compound, space group, case, method, remark, result
4H-CSi, -, "molybdenum dopant on a silicon site (Mo_Si), 4H, Si(k) site, q = +2, defect concentration 1×10²⁰ cm⁻³, free-carrier scattering neglected", r2SCAN + T-matrix and Boltzmann transport, this method missed its lab check on dopants that give free carriers; the defect's scattering is probably a little low, defect contribution to the mean phonon scattering rate at 2 THz 0.77 ns⁻¹; defect contribution to the mean phonon scattering rate at 3 THz 5.7 ns⁻¹; defect contribution to the mean phonon scattering rate at 4 THz 47 ns⁻¹; defect contribution to the mean phonon scattering rate at 6 THz 310 ns⁻¹; defect contribution to the mean phonon scattering rate at 8 THz 110 ns⁻¹; defect contribution to the mean phonon scattering rate at 12 THz 92 ns⁻¹
GaInO4Zn, "R3m, rhombohedral", "boron dopant on an indium site (B_In), ordered structural model, 1×10²⁰ neutral defects per cm³, boron displaced from the lattice site on relaxation, like an interstitial with an adjacent vacancy", PBEsol (partly with r2SCAN force constants) + T-matrix and Boltzmann transport, "the same calculation in r2SCAN missed its lab check; the real, disordered material conducts heat much less well", defect contribution to the mean phonon scattering rate at 0.5 THz 0.15 ns⁻¹; defect contribution to the mean phonon scattering rate at 1 THz 2.3 ns⁻¹; defect contribution to the mean phonon scattering rate at 1.5 THz 13 ns⁻¹; defect contribution to the mean phonon scattering rate at 2 THz 38 ns⁻¹; defect contribution to the mean phonon scattering rate at 3 THz 100 ns⁻¹; defect contribution to the mean phonon scattering rate at 4 THz 120 ns⁻¹
β-N4Si3, -, "arsenic dopant on a silicon site (As_Si), defect charge +1, concentration 1e20 cm⁻³, carrier-phonon scattering not included", PBEsol (partly with r2SCAN force constants) + T-matrix and Boltzmann transport, the same calculation in r2SCAN missed its lab check on dopants that give free carriers; the defect's scattering is probably a little low; this method makes the pure crystal's conductivity far too high, defect contribution to the mean phonon scattering rate at 2 THz 0.58 ns⁻¹; defect contribution to the mean phonon scattering rate at 3 THz 4.9 ns⁻¹; defect contribution to the mean phonon scattering rate at 4 THz 15 ns⁻¹; defect contribution to the mean phonon scattering rate at 6 THz 110 ns⁻¹; defect contribution to the mean phonon scattering rate at 8 THz 78 ns⁻¹; defect contribution to the mean phonon scattering rate at 12 THz 79 ns⁻¹
wurtzite AlN, -, "calcium dopant on an aluminum site (Ca_Al), defect charge -1, concentration 1e20 cm⁻³, carrier-phonon scattering not included", HSE06 (partly with r2SCAN force constants) + T-matrix and Boltzmann transport, the same calculation in r2SCAN missed its lab check on dopants that give free carriers; the defect's scattering is probably a little low, defect contribution to the mean phonon scattering rate at 2 THz 0.84 ns⁻¹; defect contribution to the mean phonon scattering rate at 3 THz 7.1 ns⁻¹; defect contribution to the mean phonon scattering rate at 4 THz 73 ns⁻¹; defect contribution to the mean phonon scattering rate at 6 THz 170 ns⁻¹; defect contribution to the mean phonon scattering rate at 8 THz 93 ns⁻¹; defect contribution to the mean phonon scattering rate at 12 THz 61 ns⁻¹
zinc-blende AsGa, "F-43m, cubic", "interstitial sodium (Na_i), defect charge +1, concentration 1e20 cm⁻³, carrier-phonon scattering not included", r2SCAN + T-matrix and Boltzmann transport, this method missed its lab check on dopants that give free carriers; the defect's scattering is probably a little low, defect contribution to the mean phonon scattering rate at 0.5 THz 0.010 ns⁻¹; defect contribution to the mean phonon scattering rate at 1 THz 0.21 ns⁻¹; defect contribution to the mean phonon scattering rate at 1.5 THz 1.6 ns⁻¹; defect contribution to the mean phonon scattering rate at 2 THz 18 ns⁻¹; defect contribution to the mean phonon scattering rate at 3 THz 65 ns⁻¹; defect contribution to the mean phonon scattering rate at 4 THz 18 ns⁻¹
zinc-blende InP, -, "oxygen dopant on a phosphorus site (O_P), neutral charge state, 1 unpaired electron, defect concentration 1 × 10²⁰ cm⁻³", HSE06 (partly with r2SCAN force constants) + T-matrix and Boltzmann transport, the same calculation in r2SCAN missed its lab check; leaves out scattering by the defect's spin or reorientation, defect contribution to the mean phonon scattering rate at 0.5 THz 0.014 ns⁻¹; defect contribution to the mean phonon scattering rate at 1 THz 0.34 ns⁻¹; defect contribution to the mean phonon scattering rate at 1.5 THz 2.9 ns⁻¹; defect contribution to the mean phonon scattering rate at 2 THz 20 ns⁻¹; defect contribution to the mean phonon scattering rate at 3 THz 15 ns⁻¹
C, Fd-3m, "I on C's site, charge +1, no free-carrier scattering, 1e20 defects/cm³", r2SCAN + T-matrix and Boltzmann transport, this method missed its lab check on dopants that give free carriers, defect contribution to the mean phonon scattering rate at 4 THz 17 ns⁻¹; defect contribution to the mean phonon scattering rate at 6 THz 1100 ns⁻¹; defect contribution to the mean phonon scattering rate at 8 THz 200 ns⁻¹; defect contribution to the mean phonon scattering rate at 12 THz 130 ns⁻¹; defect contribution to the mean phonon scattering rate at 16 THz 160 ns⁻¹; defect contribution to the mean phonon scattering rate at 24 THz 170 ns⁻¹
Ge-I, -, "substitutional oxygen dopant (O_Ge), charge q = 0, with off-site relaxation of O, n_def = 1×10²⁰ cm⁻³", HSE06 (partly with r2SCAN force constants) + T-matrix and Boltzmann transport, "the same calculation in r2SCAN missed its lab check; from a small supercell, whose images affect the defect strongly; rough, as an atom is too loosely held to be harmonic; rough, as it relaxed to another structure than r2SCAN's; that move may be an artifact of one k-point; rough, as its distortion may be an artifact of one k-point", defect contribution to the mean phonon scattering rate at 0.5 THz 4.0 ns⁻¹; defect contribution to the mean phonon scattering rate at 1 THz 180 ns⁻¹; defect contribution to the mean phonon scattering rate at 1.5 THz 54 ns⁻¹; defect contribution to the mean phonon scattering rate at 2 THz 75 ns⁻¹; defect contribution to the mean phonon scattering rate at 3 THz 85 ns⁻¹; defect contribution to the mean phonon scattering rate at 4 THz 32 ns⁻¹